Relaxed structures from a DFT study of a free-standing (010) film of 4 cation layers cut from antipolar orthorhombic (Pbca) ZrO2; indexed on a 10.1 × 5.3 × 5.1 Å cell, bare

They can include metastable forms, forms that only their symmetry keeps from distorting, and reference structures, such as a clean host or a free molecule. Many lattices were held, and may come from another functional. Learned potentials proposed many of the starting structures, and made any amorphous part.

A film (32 O and 16 Zr atoms), relaxed in r2SCAN+rVV10:
48
Lattice="5.0853 0 0 0 10.0684 0 0 0 23.8" pbc="T T F"
O 2.344 2.502 6.975
O 4.886 5.019 6.975
O 2.344 7.536 6.975
O 4.886 10.053 6.975
Zr 1.073 1.245 7.919
Zr 3.616 3.762 7.919
Zr 1.073 6.279 7.919
Zr 3.616 8.796 7.919
O 4.884 2.499 8.856
O 2.341 5.017 8.856
O 4.884 7.534 8.856
O 2.341 10.051 8.856
O 2.341 2.498 9.607
O 4.884 5.015 9.607
O 2.341 7.532 9.607
O 4.884 10.049 9.607
Zr 3.614 1.243 10.577
Zr 1.072 3.76 10.577
Zr 3.614 6.277 10.577
Zr 1.072 8.794 10.577
O 4.894 2.493 11.563
O 2.351 5.011 11.563
O 4.894 7.528 11.563
O 2.351 10.045 11.562
O 2.352 2.492 12.238
O 4.894 5.009 12.238
O 2.352 7.526 12.238
O 4.894 10.043 12.238
Zr 1.078 1.238 13.223
Zr 3.621 3.755 13.224
Zr 1.078 6.272 13.223
Zr 3.621 8.789 13.223
O 4.883 2.486 14.193
O 2.34 5.003 14.193
O 4.883 7.52 14.193
O 2.34 10.037 14.193
O 2.338 2.483 14.944
O 4.88 5 14.944
O 2.337 7.517 14.944
O 4.88 10.034 14.944
Zr 3.609 1.224 15.881
Zr 1.066 3.741 15.881
Zr 3.609 6.259 15.881
Zr 1.066 8.776 15.881
O 4.882 2.482 16.825
O 2.339 4.999 16.825
O 4.882 7.516 16.825
O 2.339 10.033 16.825
